First-principles data

| Crystal | Space group | System | Theory | Average DOS within approximately ±0.4 eV of the Fermi level [states/eV per atom] |
|---|---|---|---|---|
| monoclinic HfZrTi2Si8 | Cm, monoclinic | - | LDA | 0.296 |
| tetragonal Nb3B2 | P4/mbm, tetragonal | tantalum atom occupying a niobium lattice site (6-fold site), 1 in every 18 substituted | r2SCAN | 0.300 |
| W2MoGe2Si4 | Cm | Ga substituting for Si (next to 2 Ge, 3 Mo, 3 Si and 2 W), 1 in 12 | r2SCAN | 0.174 |
| D023 ZrAl3 | I4/mmm | - | r2SCAN | 0.255 |